Calculated properties

The point defect Fe_Mg in MgSc3S (space group Pm-3m) (1/8 substitution) was studied in BLYP, where its spin polarization near the Fermi level equals -2.87 %, its M_tot per cell equals 1.369 μ_B and its largest local magnetic moment (spin contribution) equals 2.077 μ_B.
The (101) surface of Y2ScGe2 (space group P4/mbm) (9.1 Å film) was studied in PET-OMAD-S (machine-learned potential), where its surface energy σ equals 1.51 J/m2.
Within DFT (r2SCAN), the point defect O_N (site 1 of 2) in In4N2PAs (space group P1) (1/8 substitution) is found to have a substitution energy of -2.75 eV.
V substituting for Ga in zinc-blende GaN (space group F-43m) (1 in 16) was studied in r2SCAN+D3(BJ), where its substitution energy equals 0.14 eV.
The point defect Cr_Cu in CuAuF5 (space group C2/c) (1/4 substitution) was studied in DFT-LDA (remark: doubtful: the moment doesn't fit the electron count, so bands are partly filled on this k-mesh), where its M_tot per cell equals 2.824 μ_B and its largest local magnetic moment (spin contribution) equals 2.439 μ_B.
The (10-10) surface of SrSiV2O8 (space group P-3) (9.2 Å film) was studied in CHGNet 0.3.0+D3(BJ) (machine-learned potential), where its surface energy σ equals 0.68 J/m2.
The point defect Li_Pd (next to 3 In and 9 Pd) in Pd2CuIn (space group P3m1) (doped with 25% lithium) was studied in hybrid DFT (HSE06), where its D(E) averaged from about 0.4 eV below to about 0.4 eV above E_F equals 0.310 states/eV per atom.
A (11-20) slab of CaRhSb2 (space group R3m) (4.3 Å thick) was studied in DFT (r2SCAN), where its D(E) averaged from about 0.2 eV below to about 0.2 eV above E_F equals 0.851 states/eV per atom.
Within MACE-MPA-0 (machine-learned potential), Sr6MgAg (space group I4/mmm) is found to have a formation enthalpy of -0.06 eV/atom.
La6IrRhO14 (space group C2/m) was studied in DFT (r2SCAN) (remark: doubtful), where its Debye characteristic temperature from elastic data equals 399.8 K.
Within DFT (r2SCAN), InAl4As4Sb (space group R3m) is found to have a lattice parameter a of 4.144 Å and a lattice parameter c of 50.86 Å.
Within AM05, BaSr2Ca4 (space group P3m1) is found to have a D(E) averaged from about 0.2 eV below to about 0.2 eV above E_F of 1.286 states/eV per atom.
Y substituting for Sc (site 2 of 2) in ScInGaN3 (space group P3m1) (1 in 6) was studied in DFT (r2SCAN), where its lattice parameter a equals 3.428 Å, its lattice parameter c equals 16.48 Å, its average distance from the impurity site to the 4 nearest atoms equals 2.217 Å and its relative change in volume per atom equals 1.449 %.
Within PET-OMAD-S (machine-learned potential), Ta3WRu2 (space group Imma) is found to have a V/N of 15.8 Å³/atom.
Within DFT-LDA, a sheet of ScSCl (space group Pmmn) (3 layers) is found to have a calculated band gap of 1.89 eV.
Within HSEsol, a (111) slab of Cs2ThCl6 (space group Fm-3m) (6.2 Å thick) (remark: doubtful: it includes the strain energy of another functional's geometry) is found to have a surface energy σ of 0.04 J/m2.
The (010) surface of MnRh6Al5 (space group Cmmm) (6.3 Å film) was studied in hybrid DFT (HSE06), where its net magnetic moment μ equals 0.45 Bohr magnetons per atom.
Within HISS, the (110) surface of Ba3MgAg2 (space group P4/mmm) (8.6 Å film) (remark: doubtful: it includes the strain energy of another functional's geometry) is found to have a surface energy σ of 0.40 J/m2.
Ag substituting for Zn (site 1 of 3) in Mg2Zn5O7 (space group C2/m) (1 in 15) was studied in DFT (r2SCAN), where its M_tot per cell equals 1 μ_B and its largest local magnetic moment (spin contribution) equals 0.400 μ_B.
Within HISS, a (11-20) slab of Al4PAs3 (space group P3m1) (7.9 Å thick) is found to have a calculated band gap of 2.74 eV.
Within DFT (PBEsol), the (110) surface of Zr2AsN (space group P4/mmm) (7.6 Å film) is found to have a surface energy σ of 0.12 J/m2.
Ta4NbMo5 (space group P4/mmm) was studied in r2SCAN+SOC (remark: doubtful: it includes the strain energy of another functional's geometry), where its formation enthalpy equals -0.19 eV/atom.
A (101) slab of Nb2VSi2 (space group P4/mbm) (12.4 Å thick) was studied in DFT (r2SCAN), where its D(E) averaged from about 0.2 eV below to about 0.2 eV above E_F equals 0.625 states/eV per atom.
A (110) slab of CaBiS2Br (space group C2/m) (7.7 Å thick) was studied in DFT (r2SCAN), where its ionization energy equals 6.27 eV.